First-principles data

* borophosphosilicate glass with a 3:2:14 molar ratio of boron to phosphorus to silicon (model composition Si28B6P4O75), reaction B-O + HCl → B-Cl + H-O of one molecule with one B-O bond, at one 1.35 Å bond picked for a low product, with the attacked B bonded to 3 O, and the leaving O to 1 B and 1 Si at an angle of 134° to the bond, in the product: r2SCAN+rVV10 (remark: the glass is a bond-switching model; the attacked bond doesn't fully break) B(attacked)–O(leaving) distance 1.56 Å, d(B–Cl) between the attacked atom and the Cl from the molecule 1.90 Å, separation of the migrating hydrogen from the molecule-derived chlorine 3.62 Å, internuclear distance r from the migrating H to the leaving-group O 1.07 Å